Calculated properties

r2SCAN-D4/SMD//B3LYP-D4 run on HF2⁻ attack on SiH(SiH3)2-H (a cluster representing silicon) with Si–H cleavage in water, 1 further explicit water, etchant at 1 mol/L, associative path (remark: this method missed its lab check; B3LYP-D4 and ωB97M-V disagree, so the saddle may be misplaced; with so few waters the separated reactants lie too high, so the etchant seems too reactive) finished: activation free energy at 25 °C (largest rise from the reactants or any earlier minimum) = 87.2 kJ mol⁻¹, log10 of the reaction rate per bond in 1/s from the Eyring equation at 25 °C with 1 M etchant = -2.5
ωB97M-V/C-PCM//B3LYP-D4 run on aqueous oxidation of the Si-H bond of Si(OSiH3)(SiH3)(OH)-H (a cluster model of silicon with oxygen) by H2O2, with 3 more explicit water molecules and 1 mol dm⁻³ etchant, oxidation in more than one step, not the most favourable route found (remark: this method missed its lab check; probably too high, as this functional overestimates saddles with a long O-O bond) finished: activation free energy at 25 °C (largest rise from the reactants or any earlier minimum) = 127.3 kJ mol⁻¹